First-principles data

a Σ3(111) grain boundary in Mo with C in hole 1
functional: r2SCAN (CP2K, on a learned potential's structure, mesh ang: 28, transmission mesh ang: 130)
area-specific resistance (ASR): 1.087 fΩ m²

Σ13(510) W grain boundary with Cl at interstitial site 1
functional: LDA (SIESTA, on a learned potential's structure, basis: double-ζ polarised, mesh ang: 28, transmission mesh ang: 130)
area-specific resistance (ASR): 1.693 fΩ m²

Ru (20-21) grain boundary
functional: r2SCAN (CP2K, on a learned potential's structure, transmission mesh ang: 130)
area-specific resistance (ASR): 0.491 fΩ m²

C-doped Ru (10-12) GB (interstitial site 2)
functional: r2SCAN (CP2K, on a learned potential's structure, mesh ang: 28, transmission mesh ang: 130)
area-specific resistance (ASR): 0.604 fΩ m²

Σ5(210) grain boundary in Cu with a vacancy at the loose site in a 2-fold supercell
functional: LDA (CP2K, on a learned potential's structure, mesh ang: 28, transmission mesh ang: 130)
area-specific resistance (ASR): 0.285 fΩ m²

a Σ5(310) grain boundary in Cu with C in hole 2
functional: r2SCAN (CP2K, on a learned potential's structure, mesh ang: 28, transmission mesh ang: 130)
area-specific resistance (ASR): 0.614 fΩ m²

a Σ13(510) grain boundary in Cu with O in hole 1
functional: r2SCAN (CP2K, on a learned potential's structure, mesh ang: 28, transmission mesh ang: 130)
area-specific resistance (ASR): 0.508 fΩ m²

a Σ19(331) grain boundary in Ir with O in hole 1
functional: r2SCAN (our DFT code, on a learned potential's structure)
area-specific resistance (ASR): 0.719 fΩ m²

Mo Σ3(111) grain boundary
functional: r2SCAN (our DFT code, on a learned potential's structure)
area-specific resistance (ASR): 0.758 fΩ m²

3-fold supercell of the copper Σ3(111) grain boundary containing an open-site vacancy and substitutional sulfur on the compressed site
functional: LDA (SIESTA, on a learned potential's structure, single-ζ)
area-specific resistance (ASR): 0.919 fΩ m²

(31-40) grain boundary in Ru with O substituted at the small-volume site
functional: r2SCAN (CP2K, on a learned potential's structure, mesh ang: 28, transmission mesh ang: 130)
area-specific resistance (ASR): 0.925 fΩ m²

Mo Σ13(134) GB with two O interstitials (sites 1 and 3)
functional: LDA (CP2K, on a learned potential's structure)
area-specific resistance (ASR): 1.200 fΩ m²